ωB97M-V//ωB97X-D3(BJ) predicts that the gas-phase dissociative electron attachment e⁻ + Hf(NMe2)2(OiPr) → Hf(NMe2)2 + OiPr⁻ (remark: not checked against measurements) has a 0 K thermochemical threshold energy of 3.22 eV.
r2SCAN-D4//ωB97X-D3(BJ) gives the gas-phase dissociative ionization e⁻ + ReO2(NMe2) → ReO2 + NMe2⁺ + 2 e⁻ (remark: not checked against measurements; a ground state's spin is unsure; the ion is taken intact, though it has a lower isomer) a 0 K thermochemical threshold energy of 12.95 eV.
ωB97M-V//ωB97X-D3(BJ) predicts that the gas-phase dissociative ionization e⁻ + InH2Et → InH2⁺ + C2H5 + 2 e⁻ (remark: not checked against measurements) has a 0 K thermochemical threshold energy of 9.17 eV.
B2GP-PLYP-D3(BJ)//ωB97X-D3(BJ) predicts that the gas-phase dissociative ionization e⁻ + Zn(MeCp) → Zn⁺ + MeCp + 2 e⁻ (remark: not checked against measurements) has a 0 K thermochemical threshold energy of 9.91 eV.
B2GP-PLYP-D3(BJ)//ωB97X-D3(BJ) predicts that the electron-induced dipolar dissociation of gaseous HfCl$_{2}$(OH) into HfCl$_{2}$⁺ and OH⁻ (remark: not checked against measurements) has a 0 K thermochemical threshold energy of 11.45 eV.
CCSD(T)//ωB97X-D3(BJ) gives the gas-phase DI channel e⁻ + RhF$_{2}$ → 2e⁻ + RhF⁺ + F (remark: not checked against measurements) a 0 K thermochemical threshold energy of 13.59 eV.
PBE0-D3(BJ)//ωB97X-D3(BJ) gives the gas-phase dissociative ionization e⁻ + NbEtF4 → NbF4 + C2H5⁺ + 2 e⁻ (remark: not checked against measurements) a 0 K thermochemical threshold energy of 10.30 eV.
CCSD(T)//ωB97X-D3(BJ) predicts that the gas-phase ion-pair formation e⁻ + GaMe2Br → GaMeBr⁺ + CH3⁻ + e⁻ (remark: not checked against measurements) has a 0 K thermochemical threshold energy of 10.03 eV.
PBE0-D3(BJ)//ωB97X-D3(BJ) predicts that the gas-phase dissociative electron attachment e⁻ + XeF4 → XeF3 + F⁻ (remark: not checked against measurements) has a 0 K thermochemical threshold energy of -1.06 eV.
PBE0-D3(BJ)//ωB97X-D3(BJ) predicts that the CO⁺ + Mn(CO)2 + 2e⁻ fragmentation channel of gas-phase Mn(CO)3 under electron impact (remark: not checked against measurements) has a 0 K thermochemical threshold energy of 14.93 eV.
ωB97M-V//ωB97X-D3(BJ) gives the electron-attachment-induced cleavage of vapor-phase SnFBr$_{3}$ into neutral SnFBr$_{2}$ and the atomic bromine anion (remark: not checked against measurements) a 0 K thermochemical threshold energy of -0.32 eV.
B2GP-PLYP-D3(BJ)//ωB97X-D3(BJ) gives the electron-impact fragmentation of ZrHCl$_{2}$ gas into the cation ZrCl$_{2}$⁺ and the atomic anion H⁻ (remark: not checked against measurements) a 0 K thermochemical threshold energy of 9.74 eV.
r2SCAN-D4//ωB97X-D3(BJ) gives the gas-phase dissociative ionization e⁻ + ZnEtF → ZnF + C2H5⁺ + 2 e⁻ (remark: not checked against measurements) a 0 K thermochemical threshold energy of 11.08 eV.
B2GP-PLYP-D3(BJ)//ωB97X-D3(BJ) predicts that the gas-phase dissociative electron attachment e⁻ + Hf(MeCp)2Me → Hf(MeCp)2 + CH3⁻ (remark: not checked against measurements; a ground state's spin is unsure) has a 0 K thermochemical threshold energy of 3.32 eV.
r2SCAN-D4//ωB97X-D3(BJ) predicts that the electron-impact fragmentation of FeBr$_{2}$(CO) gas into the cation FeBr(CO)⁺ and the atomic anion Br⁻ (remark: not checked against measurements) has a 0 K thermochemical threshold energy of 8.00 eV.
r2SCAN-D4//ωB97X-D3(BJ) gives the electron-attachment-induced cleavage of vapor-phase TaOF$_{2}$ into neutral TaOF and the atomic fluorine anion (remark: not checked against measurements) a 0 K thermochemical threshold energy of 3.52 eV.
B2GP-PLYP-D3(BJ)//ωB97X-D3(BJ) predicts that the gas-phase dissociative electron attachment e⁻ + GaCl2(dmp) → GaCl2 + dmp⁻ (dmp: 3-dimethylaminopropyl) (remark: not checked against measurements) has a 0 K thermochemical threshold energy of 4.32 eV.
B2GP-PLYP-D3(BJ)//ωB97X-D3(BJ) predicts that the gas-phase dissociative ionization e⁻ + AsMe2 → AsMe⁺ + CH3 + 2 e⁻ (remark: not checked against measurements) has a 0 K thermochemical threshold energy of 11.02 eV.
B2GP-PLYP-D3(BJ)//ωB97X-D3(BJ) predicts that the gas-phase dissociative ionization e⁻ + GeH3(iBu) → GeH2(iBu)⁺ + H + 2 e⁻ (remark: not checked against measurements) has a 0 K thermochemical threshold energy of 10.36 eV.
CCSD(T)//ωB97X-D3(BJ) gives the gas-phase dissociative electron attachment e⁻ + SnMe3Cl → SnMe3 + Cl⁻ (remark: not checked against measurements) a 0 K thermochemical threshold energy of 0.75 eV.
ωB97M-V//ωB97X-D3(BJ) predicts that the electron-impact fragmentation of MoCl$_{5}$(SH) gas into the anion MoCl$_{5}$⁻ and the cation SH⁺ (remark: not checked against measurements; far from the other functionals) has a 0 K thermochemical threshold energy of 6.44 eV.
CCSD(T)//ωB97X-D3(BJ) predicts that the gas-phase dissociative ionization e⁻ + phenol → C6H5O⁺ (SMILES Oc1[c]cccc1) + H + 2 e⁻ has a 0 K thermochemical threshold energy of 13.41 eV.
r2SCAN-D4//ωB97X-D3(BJ) gives the gas-phase dissociative ionization e⁻ + AsH2Cl → AsH2 + Cl⁺ + 2 e⁻ (remark: not checked against measurements) a 0 K thermochemical threshold energy of 16.14 eV.
CCSD(T)//ωB97X-D3(BJ) gives C–O bond cleavage on electron attachment to gas-phase CO giving O⁻ and neutral C (remark: not checked against measurements) a 0 K thermochemical threshold energy of 9.61 eV.